At the HSE06 level, CsTaB2O6 (No. 166) (remark: without LO-TO splitting) shows a top optical phonon of 1250 cm⁻¹. According to r2SCAN, TlK3F4 (No. 139) has a hole mass in the heaviest direction of 19.24 mₑ, a holes' distance to the next band at their edge of 2.43 eV, an electrons' least distance to the next band, among the states near their edge of 0.52 eV, a holes' least distance to the next band, among the states near their edge of 2.33 eV, a mean mass of the heavier carrier of 0.93 mₑ and a ratio of the heavier carrier's mean mass to the lighter one's of 1.16. Measurements on Bi2S3 (Pnma) find a band gap of 1.3 eV (direct). At the derived from HSE06 and from r2SCAN's bands fitted to HSE06's (with spin-orbit coupling) level, Bi2S3 (No. 186) (temperature: 300, bands: hse06, carriers: electrons, doping: 19) shows a calculated band gap with spin-orbit coupling of 0.71 eV. According to r2SCAN, AuPt (No. 123) has an energy of formation of 0.08 eV per atom. According to r2SCAN+rVV10, LiRaP (P4/nmm) has a volume of 26.0 Å³ per atom. According to r2SCAN, for the best-conducting or the mean polarisation, ZnMg3Sr2 (No. 194) has an energy of the lowest plasmon for the best-conducting or the mean polarisation of 9.96 eV. At the r2SCAN level, Ga2PdDy (No. 63) shows a density of 9.31 g/cm³, an energy above competing phases of -27 meV/atom and a states at Fermi level of 0.39 per eV per atom. According to r2SCAN+rVV10, K3SeBr (No. 161) has a net moment of 0.00 μB per atom. According to r2SCAN+rVV10, Fe3CrO4(OH)4 (R3m) has an energy of formation of -1.55 eV per atom. At the r2SCAN+rVV10 with independent particles and HSE06's gap level, Cs2SCl5 (No. 123) shows an electronic permittivity by independent particles of 4.75, a spread of the onset of absorption between polarisations of 1.23 eV and a limiting solar efficiency of a film 500 nm thick of 19.9 %. At the r2SCAN level, Gd3Rh2B2N3 (I4/mmm) shows a density of 9.12 g/cm³, an energy above competing phases of 11 meV/atom, a cohesive energy of 6.32 eV/atom and a states at Fermi level of 0.29 per eV per atom. According to r2SCAN, KNa3S4 (P-3m1) has a volume of 24.3 Å³ per atom. At the r2SCAN level, Sc2TeO6 (P-31m) shows a net moment of 0.00 μB per atom. According to r2SCAN, Ga2CuO4 (No. 2) has a largest atomic moment of 0.64 μB, a magnetisation of 0.00 T and a lead of parallel spins over the best other order of -19.5 meV per magnetic atom. Experiment gives Rh2O3 (phase not stated) a formation enthalpy of -91.5 kcal/mol (298 K). At the HSE06 level, corundum-type Rh2O3 shows an energy of formation of -0.88 eV per atom. At the vdW-DF-cx level, NbOBrCl (No. 5) shows a net moment of 0.00 μB per atom.